Computed values

formula; symmetry; theory; average interband dielectric loss factor ε″ over the 800–2500 nm band
IrHf₃Si₃; C2/m; r2SCAN; 32
La₆Si₂AsI₃; C2/m; r²SCAN+rVV10; 8.0
NiTaHfP; P2₁/m; r2SCAN; 27
Pd3CuGa4; R3; r2SCAN; 25
HfPd8Al2; Immm; r2SCAN; 31
Ni₉MoSc₂; P4/mmm; r2SCAN; 44
Sr2GaSi2; C2/m; r2SCAN; 19
AgDySb₂; P4/nmm; r2SCAN; 17